Computed values

orthorhombic PtTi3P2 in Pmma by r²SCAN+rVV10 -> crystal density 7.12 g cm⁻³, E_compound − E_competing phases 98 meV per atom, E_coh 5.80 eV/atom, D(EF) 0.84 per eV per atom
tetragonal Ir3Cr2Ti in I4_1/amd by r2SCAN -> crystal density 14.34 g cm⁻³, E_compound − E_competing phases 125 meV per atom, E_coh 5.90 eV/atom, D(EF) 0.81 per eV per atom
tetragonal Th3Cr2N6 in I4/mmm by r2SCAN -> crystal density 10.15 g cm⁻³, E_compound − E_competing phases 9 meV per atom, E_coh 6.35 eV/atom, D(EF) 0.24 per eV per atom
Ba3ScInSb4 in Pmn21 by r2SCAN -> crystal density 4.94 g cm⁻³, E_coh 3.60 eV/atom
Ag2CdSnSe4 in P-42m by r2SCAN -> crystal density 5.65 g cm⁻³, E_compound − E_competing phases 8 meV per atom, E_coh 2.93 eV/atom; vs experiment: Ag2CdSnSe4 (orthorhombic, Cmc21): density 5.821 g/cm³ (calculated from X-ray cell)
monoclinic RuAuO2 in C2/m by r2SCAN -> crystal density 11.08 g cm⁻³, E_compound − E_competing phases 48 meV per atom, E_coh 4.70 eV/atom, D(EF) 0.36 per eV per atom
orthorhombic RuNaKO4 in Pnna by r2SCAN -> crystal density 3.79 g cm⁻³, E_compound − E_competing phases 1 meV per atom, E_coh 4.28 eV/atom
tetragonal BiAu3CaF2 in P4mm by r2SCAN -> crystal density 10.03 g cm⁻³, E_compound − E_competing phases 401 meV per atom, E_coh 3.76 eV/atom, D(EF) 0.22 per eV per atom